Computed values

According to harmonic transition-state theory on r2SCAN+rVV10//rev-vdW-DF2, (CH₃)₃CNH₂* → CH₃C(CH₂)(CH₃)NH₂* + H* on Ir(111) at a MeCp precoverage of 1.9 nm⁻² (1.61 nm² cell) (remark: the same calculation in rev-vdW-DF2 missed its lab check on clean surfaces' barriers; may be too fast, as any rise to the separated fragments isn't counted) has a lg(k_fwd/s⁻¹) at 200 °C of 4.9, a lg(k_fwd/s⁻¹) at 300 °C of 6.2 and a lg(k_fwd/s⁻¹) at 400 °C of 7.1. At the HISS level, O on As's site next to a vacancy of As in zinc-blende GaAs (F-43m) (net spin 0 μB at charge +2 and 1 μB at charge +1, in a metastable form at charge +2) (remark: one charge is never the lowest (negative U); this method missed its lab check) shows an ε(+2/+1) − E_v of 0.71 eV and an E_c − ε(+2/+1) of 1.01 eV. At the HSE06 hybrid DFT level, interstitial H near the interface of nitrided SiO2 on Si0.75Ge0.25(110) strained to Si (9.5 Å into the Si0.75Ge0.25 from interface 1, bonded to 2 Si at charge +1, bonded to 1 Si at charge -1) (remark: one site in one model) shows a net spin magnetic moment in charge state 0 of 1 μ_B, a shortest bond length of the H atom, to Si, charge state 0 of 1.610 Å, an IAO charge on the hydrogen atom (q = 0) of -0.10 e and a highest Hirshfeld atomic spin density, on Si, q = 0 of 0.24 μ_B. At the RPBE//rev-vdW-DF2 level, the reaction Sc(MeCp)2* → Sc(MeCp)* + (MeCp)* on Sc/Si-terminated ScSi(010) (axes c < a < b) (remark: this method puts whole depositions too far uphill) shows a ΔE of reaction with adsorbates at infinite separation of 0.61 eV. At the PBEsol on rescaled r2SCAN geometries level, an interstitial I atom in cubic platinum dialuminide (PtAl₂) (Fm3̄m, #225) (I takes a site of Pt and pushes that atom out, under 1 bar each of HI and H2, if no compound forms) (remark: not checked against measurements; the lowest interstitial has a host atom off its site, which may take a high barrier to reach; in the undisturbed crystal it would dissolve less, bind to vacancies much more strongly and perhaps move faster) shows a common logarithm of the equilibrium I-to-host atom ratio in solid solution at 100 °C of -30.1, a common logarithm of the equilibrium I-to-host atom ratio in solid solution at 400 °C of -18.7 and a common logarithm of the equilibrium I-to-host atom ratio in solid solution at 800 °C of -13.4. At the harmonic transition-state theory on r2SCAN+rVV10//rev-vdW-DF2 level, the reaction CH3CH2I* → CH2CH2I* + H* on Mo(110) precovered with 10.7 F per nm² (1.12 nm² cell) (remark: the same calculation in rev-vdW-DF2 missed its lab check on clean surfaces' barriers; the layer has a lower arrangement that the search missed; the barrier may be too high, as the path starts above the reactants' lowest state; the layer rearranges into a higher form than its reference, and a lower one may exist; any barrier to entering the layer is left out) shows a log10 of the reactive sticking probability at 300 °C, assuming no blocking by the layer of -2.2. According to r2SCAN + one-dimensional multiphonon theory with HSE06 coupling, Sb on Ga's site in zinc-blende GaP (F-43m) (net spin 0 μB at charge +2 and 1 μB at charge +1) (remark: other routes probably dominate; such values missed their lab check badly, and real capture can be far faster) has a hole trapping cross-section at room temperature, direct multiphonon mechanism, trap charge +1 before capture of 7.4e-20 cm². According to r2SCAN+rVV10, AsH₃ adsorbed on fluorinated monoclinic HfO₂(001) with 7.6 bridging F per nm² (coverage 0.95 per nm², intact) (remark: one of several forms of this termination; the surface is metastable, as it has a lower form) has a Bader charge on the adsorbate (net, positive for electron loss) of 0.12 e and a vacuum-level change caused by the adsorbate of -0.64 eV. According to r2SCAN meta-GGA, a (001)-oriented surface of tetragonal silicon dioxide (SiO₂) (P4₁2₁2, #92) (α-cristobalite structure, 20.7 Å slab, cut between atomic planes 0.79 Å apart, with O outermost on both sides, reconstructed in a cell of 4.97 × 9.94 Å, for the Si atom 1.13 Å below the outermost atom) (remark: may depend on the slab's thickness; the slab may have begun to change phase, so it may depend on the thickness) has a Bader charge of 3.23 e and a shortest silicon-oxygen distance of 1.601 Å. At the DD-RSH-CAM level, Mg replacing La in cubic lanthanum(III) oxide (on the 8a site with 6 O neighbours at a mean 2.45 Å) (remark: r2SCAN misplaces the host's 4f levels; the host's gap may be too wide; this method missed its lab check) shows an ε(+2/+1) − E_v of 1.96 eV, an E_c − ε(+2/+1) of 4.25 eV, an ε(+1/-1) − E_v of 2.31 eV and an E_c − ε(+1/-1) of 3.91 eV. At the r2SCAN-D4/SMD//B3LYP-D4 level, Al-O bond scission in Al(OH)₂(H₂O)-OSi(OH)₃ (Al silicate cluster model) by H₂O₂ in water without O-O bond cleavage (3 further explicit waters, etchant at 1 mol/L, a path on which the metal first binds the new group) (remark: this method missed its lab check; the change with temperature is unreliable; the metal has fewer neighbors than in many solids, so may react far more easily than its film; the metal may hold too few waters; ωB97M-V's barriers on metals are below measured ones; forms with a further bridge, which can be much lower, were left out) shows a log10(k_Eyring/s⁻¹) per bond at 80 °C with 1 mol/L etchant of 5.2. At the r2SCAN meta-GGA level, an In atom (bonded to 5 O; to 4 O without the defect; 3.62 Å from the defect) at interstitial H (charge -1; as H on metal; nearest metals Ga at 1.6 Å, In at 2.3 Å, In at 3.0 Å, Ga at 3.4 Å and In at 3.5 Å) in amorphous In-Ga oxide (In:Ga = 3:1) (remark: such values missed their lab check, which had only other elements; a learned potential made the glass; usually not the lowest form at this charge; includes a lasting rearrangement of the glass) shows a ¹¹⁵In nuclear quadrupole coupling constant (C_Q) of -252 MHz and an asymmetry parameter η of the electric field gradient tensor of 0.83. According to r2SCAN meta-GGA, a defect pair of Sc replacing Hf and Sr replacing Hf in HZO (HfZrO₄) (Pc, #7) (polar orthorhombic phase, Hf and Zr in alternate (001) planes, charge -1) has a net atomic charge from Bader analysis for one O atom 1.5 Å from the center of the defect of -0.73 e, a net atomic charge from Bader analysis for one O atom 1.8 Å from the center of the defect of -1.34 e, a net atomic charge from Bader analysis for one O atom 2.2 Å from the center of the defect of -1.33 e, an O QTAIM charge (single atom, 2.8 Å from the defect centre, lower-valued of 2 site types there) of -1.33 e, a net Bader charge of one oxygen atom located 2.8 Å from the center of the defect, for the higher-valued of 2 kinds of site there of -0.77 e and a net atomic charge from Bader analysis for one O atom 2.9 Å from the center of the defect of -1.34 e. According to HSE06 hybrid DFT, Rh replacing Ga in cubic Ga₃AlP₄ (P4̄3m, #215) (an ordered alloy) (remark: less sure for a partly filled d or f shell; a charge may not be stable) has an ε(-1/-2) − E_v of 2.02 eV and an E_c − ε(-1/-2) of 0.26 eV. At the HSE06 ΔSCF on r2SCAN+rVV10 geometries level, a C atom (bonded to H, O and 2 C) of intact adsorbed AlMe2(OiPr) on pristine β-Si₃N₄(0001) (coverage 0.67 per nm²) (remark: its lab check passed, but had no case like this; the surface is metastable, as it has a lower form; at best metastable, as a reacted form is lower) shows an E_B(C 1s) (adsorbate-free surface E_vac = 0, calibrated to one experimental line) of 292.88 eV. According to rev-vdW-DF2, CH₂OH adsorbed on the Ru(101̄5) surface with 1.8 preadsorbed Cp ligands per nm² (1.69 nm² cell) (remark: this method missed its lab check on clean surfaces) has a ΔE_f (vs. CH₄(g), H₂O(g), H₂(g)) of 0.71 eV.